Compound; Symmetry; System; Theory; Remark; Result
alpha-quartz GeO₂; -; Y_Ge defect, net magnetization 2 μB (q = +1), 1 μB (q = 0); DD-r2SCAN; "it has rearranged away from the named sites; the same atoms are lower as another defect; the spin is unsure; such values missed their lab check"; "Franck–Condon energy EFC in final charge state +1, from the ground-state geometry of initial charge state 0 1.57 eV; Franck–Condon energy EFC in final charge state 0, from the ground-state geometry of initial charge state +1 1.99 eV"
wurtzite ZnO; P63mc; N on O's site next to a vacancy of Zn, net spin 2 μB at charge +1 and 1 μB at charge 0, in a metastable form at charge +1; DD-r2SCAN; "one charge is never the lowest (negative U); such values missed their lab check"; "Franck–Condon energy EFC in final charge state +1, from the ground-state geometry of initial charge state 0 1.38 eV; Huang–Rhys factor on the q = +1 potential energy surface, starting from the q = 0 structure 43; effective mode energy in charge state +1, one-dimensional +1/0 configuration coordinate 29 meV; effective mode energy in charge state 0, one-dimensional +1/0 configuration coordinate 34 meV; emission FWHM at 0 K for hole capture in charge state 0 0.49 eV"
wurtzite GaN; P63mc; S on N's site next to interstitial H, net spin 0 μB at charge +2 and 1 μB at charge +1; HSE06; "one charge is never the lowest (negative U); the pair isn't bound at some charges; such values missed their lab check"; "Franck–Condon energy EFC in final charge state +2, from the ground-state geometry of initial charge state +1 0.93 eV; Huang–Rhys factor on the q = +2 potential energy surface, starting from the q = +1 structure 26; effective mode energy in charge state +2, one-dimensional +2/+1 configuration coordinate 32 meV; effective mode energy in charge state +1, one-dimensional +2/+1 configuration coordinate 34 meV; emission FWHM at 0 K for hole capture in charge state +1 0.45 eV"
Si-I; -; Co_Si defect; r2SCAN with HSE06 band edges; "unreliable, as a larger cell changes the relaxation energy greatly; this method missed its lab check on levels"; structural relaxation energy after a defect of charge +1 captures an electron 0.16 eV
hexagonal La₂O₃; -; Ge_La defect, net magnetization 0 μB (q = +1), 1 μB (q = 0); DD-r2SCAN; "one charge is never the lowest (negative U); such values missed their lab check"; "Franck–Condon energy EFC in final charge state +1, from the ground-state geometry of initial charge state 0 2.06 eV; Huang–Rhys factor on the q = +1 potential energy surface, starting from the q = 0 structure 60; effective mode energy in charge state +1, one-dimensional +1/0 configuration coordinate 32 meV; effective mode energy in charge state 0, one-dimensional +1/0 configuration coordinate 32 meV"
rutile SnO₂; -; Bi_Sn defect, net magnetization 1 μB (q = 0), 0 μB (q = -1); HSE06; such values missed their lab check; "Franck–Condon energy EFC in final charge state 0, from the ground-state geometry of initial charge state -1 0.78 eV; Huang–Rhys factor on the q = 0 potential energy surface, starting from the q = -1 structure 14; effective mode energy in charge state 0, one-dimensional 0/-1 configuration coordinate 50 meV; Franck–Condon energy EFC in final charge state -1, from the ground-state geometry of initial charge state 0 0.72 eV; Huang–Rhys factor on the q = -1 potential energy surface, starting from the q = 0 structure 12; effective mode energy in charge state -1, one-dimensional 0/-1 configuration coordinate 50 meV"
2H-WS2; P63/mmc; C on S's site, net spin 0 μB at charge 0 and 1 μB at charge -1; DD-r2SCAN; such values missed their lab check; "Franck–Condon energy EFC in final charge state 0, from the ground-state geometry of initial charge state -1 0.08 eV; Huang–Rhys factor on the q = 0 potential energy surface, starting from the q = -1 structure 2.6; effective mode energy in charge state 0, one-dimensional 0/-1 configuration coordinate 31 meV; Franck–Condon energy EFC in final charge state -1, from the ground-state geometry of initial charge state 0 0.09 eV; Huang–Rhys factor on the q = -1 potential energy surface, starting from the q = 0 structure 2.6; effective mode energy in charge state -1, one-dimensional 0/-1 configuration coordinate 34 meV"
3C-SiC; -; Mg_Si defect, net magnetization 1 μB (q = -1), 0 μB (q = -2); HSE06; such values missed their lab check; "Franck–Condon energy EFC in final charge state -1, from the ground-state geometry of initial charge state -2 0.37 eV; Huang–Rhys factor on the q = -1 potential energy surface, starting from the q = -2 structure 5.2; effective mode energy in charge state -1, one-dimensional -1/-2 configuration coordinate 62 meV; Franck–Condon energy EFC in final charge state -2, from the ground-state geometry of initial charge state -1 0.43 eV; Huang–Rhys factor on the q = -2 potential energy surface, starting from the q = -1 structure 5.7; effective mode energy in charge state -2, one-dimensional -1/-2 configuration coordinate 70 meV"
beta-Si₃N₄; -; Hf_Si–C_Si center, net magnetization 0 μB (q = -2), 1 μB (q = -3); HSE06; "it has rearranged away from the named sites; such values missed their lab check"; "Franck–Condon energy EFC in final charge state -2, from the ground-state geometry of initial charge state -3 0.90 eV; Huang–Rhys factor on the q = -2 potential energy surface, starting from the q = -3 structure 13; effective mode energy in charge state -2, one-dimensional -2/-3 configuration coordinate 60 meV; Franck–Condon energy EFC in final charge state -3, from the ground-state geometry of initial charge state -2 0.83 eV; Huang–Rhys factor on the q = -3 potential energy surface, starting from the q = -2 structure 12; effective mode energy in charge state -3, one-dimensional -2/-3 configuration coordinate 59 meV"
anatase TiO₂; #141; Co_Ti defect, net spin moment: 1 μB for charge 0, 2 μB for charge -1, metastable defect configuration for charge -1; HSE06; "the same atoms are lower as another defect; a lower electronic state was found; such values missed their lab check"; "Franck–Condon energy EFC in final charge state 0, from the ground-state geometry of initial charge state -1 0.98 eV; Huang–Rhys factor on the q = 0 potential energy surface, starting from the q = -1 structure 17; effective mode energy in charge state 0, one-dimensional 0/-1 configuration coordinate 52 meV; Franck–Condon energy EFC in final charge state -1, from the ground-state geometry of initial charge state 0 1.03 eV; Huang–Rhys factor on the q = -1 potential energy surface, starting from the q = 0 structure 18; effective mode energy in charge state -1, one-dimensional 0/-1 configuration coordinate 50 meV"
zinc-blende ZnS; #216; Cr_Zn defect, net magnetization 3 μB (q = +1), 4 μB (q = 0); DD-r2SCAN; such values missed their lab check; "Franck–Condon energy EFC in final charge state +1, from the ground-state geometry of initial charge state 0 0.48 eV; Huang–Rhys factor on the q = +1 potential energy surface, starting from the q = 0 structure 19; effective mode energy in charge state +1, one-dimensional +1/0 configuration coordinate 23 meV; Franck–Condon energy EFC in final charge state 0, from the ground-state geometry of initial charge state +1 0.49 eV; Huang–Rhys factor on the q = 0 potential energy surface, starting from the q = +1 structure 20; effective mode energy in charge state 0, one-dimensional +1/0 configuration coordinate 23 meV"
monoclinic ZrO₂; -; Be_Zr defect, net spin moment: 0 μB for charge 0, 1 μB for charge -1, metastable defect configuration for charge -1; HSE06; "it has rearranged away from the named sites; the same atoms are lower as another defect; one charge is never the lowest (negative U); from an extrapolated curve; such values missed their lab check"; "Franck–Condon energy EFC in final charge state 0, from the ground-state geometry of initial charge state -1 3.00 eV; Franck–Condon energy EFC in final charge state -1, from the ground-state geometry of initial charge state 0 3.95 eV"
zircon (ZrSiO₄); -; P_Si defect, net magnetization 0 μB (q = +1), 1 μB (q = 0); HSE06; "one charge is never the lowest (negative U); such values missed their lab check"; "Franck–Condon energy EFC in final charge state +1, from the ground-state geometry of initial charge state 0 0.86 eV; Huang–Rhys factor on the q = +1 potential energy surface, starting from the q = 0 structure 13; effective mode energy in charge state +1, one-dimensional +1/0 configuration coordinate 55 meV; effective mode energy in charge state 0, one-dimensional +1/0 configuration coordinate 50 meV; emission FWHM at 0 K for hole capture in charge state 0 0.58 eV"
InGaZnO₄; #10; Oᵢ–W_In center, cation-ordered structure, In site coordinated by 6 O, average distance 2.19 Å, total magnetic moment 0 μB for q = +1 and 1 μB for q = 0, metastable configuration for q = +1; r2SCAN; "one charge would lose its carrier to a band; from an extrapolated curve; such values missed their lab check"; "Franck–Condon energy EFC in final charge state 0, from the ground-state geometry of initial charge state +1 0.84 eV; Huang–Rhys factor on the q = 0 potential energy surface, starting from the q = +1 structure 22"
ordered Hf₀.₅Zr₀.₅O₂; #7; N_O defect, O site, 2 Hf + 1 Zr neighbours at a mean 2.11 Å, net moment 1 μB at charge 0 and 0 μB at charge -1, metastable form at charge -1; DD-r2SCAN; "one charge is never the lowest (negative U); such values missed their lab check"; "Franck–Condon energy EFC in final charge state 0, from the ground-state geometry of initial charge state -1 1.27 eV; Huang–Rhys factor on the q = 0 potential energy surface, starting from the q = -1 structure 35; effective mode energy in charge state 0, one-dimensional 0/-1 configuration coordinate 32 meV; Franck–Condon energy EFC in final charge state -1, from the ground-state geometry of initial charge state 0 1.26 eV; Huang–Rhys factor on the q = -1 potential energy surface, starting from the q = 0 structure 33; effective mode energy in charge state -1, one-dimensional 0/-1 configuration coordinate 33 meV"
zinc-blende InP; -; Bi_In defect, net magnetization 0 μB (q = +2), 1 μB (q = +1); HISS; such values missed their lab check; "Franck–Condon energy EFC in final charge state +2, from the ground-state geometry of initial charge state +1 0.22 eV; Huang–Rhys factor on the q = +2 potential energy surface, starting from the q = +1 structure 8.4; effective mode energy in charge state +2, one-dimensional +2/+1 configuration coordinate 25 meV; Franck–Condon energy EFC in final charge state +1, from the ground-state geometry of initial charge state +2 0.25 eV; Huang–Rhys factor on the q = +1 potential energy surface, starting from the q = +2 structure 9.3; effective mode energy in charge state +1, one-dimensional +2/+1 configuration coordinate 25 meV"